Task: estimate the HSE06 result for Ta on Al's site in alpha-Al2O3 (R-3c) (charge 0, spin 1, about C3 symmetry, nucleus: Al with 6 O at 1.84 to 2.00 Å, 3.5 Å from the atom with the most spin, mean of 3 alike) (remark: the isotropic part lacks core polarization).
Answer: principal ²⁷Al hyperfine coupling of smallest magnitude 8.82 MHz, principal ²⁷Al hyperfine coupling of second-largest magnitude 8.89 MHz and largest-magnitude principal value of the ²⁷Al hyperfine tensor 11.2 MHz

Task: estimate the HSE06 result for aluminum-site lithium complexed with a hydrogen interstitial defect in w-AlN (charge +1, spin 1, about Cs symmetry, nucleus: Al with 4 N at 1.87 to 1.90 Å, 1.9 Å from the atom with the most spin, mean of 4 alike) (remark: the ground state is unsure; the isotropic part lacks core polarization).
Answer: principal ²⁷Al hyperfine coupling of smallest magnitude -12.9 MHz, principal ²⁷Al hyperfine coupling of second-largest magnitude -14.3 MHz and largest-magnitude principal value of the ²⁷Al hyperfine tensor -14.7 MHz